Simulation summary

With r2SCAN meta-GGA, we obtain for the (110) surface of Lu2Si2O7 (space group C2/m) (5.3 Å film) an ionization potential of 6.73 eV.

Calculations on a two-dimensional (2D) nanosheet of Cl6 Ge1 Zn1 with WC yield an ionization potential of 7.50 eV.

Calculations on As4 Ca3 In2(001) (space group Pnnm) (4.3 Å thin film) with DFT (PBEsol) yield an ionization potential of 4.45 eV.

Calculations on a two-dimensional (2D) nanosheet of Ga1 In3 Se4 (space group Cm) (thickness 1 layer) with PBE+D3(BJ) (remark: doubtful) yield an ionization potential of 5.91 eV.